WO₃ (tungsten trioxide) [P2₁/c, #14], N_O center, occupying 4e with 2 W neighbours at an average 1.97 Å by DD-RSH-CAM => distance from the N atom to its nearest neighbour, O (charge +7) 1.05 Å, displacement of the N atom from the lattice site (charge +7) 1.59 Å, distance from the N atom to its nearest neighbour, O (charge +6) 1.21 Å, displacement of the N atom from the lattice site (charge +6) 1.80 Å, distance from the N atom to its nearest neighbour, O (charge +5) 1.21 Å, displacement of the N atom from the lattice site (charge +5) 1.82 Å
C-type scandium oxide, Nᵢ center by r2SCAN => distance from the N atom to its nearest neighbour, O (charge +3) 1.30 Å, distance from the N atom to its nearest neighbour, O (charge +2) 1.36 Å